Ba4Pu3MoO12 (space group #2) by r²SCAN+U -> energy above hull 37 meV/atom, density 8.05 g/cm³
Rb3Cd2PdF9 (space group #164) by HSE06 -> computed band gap 3.6 eV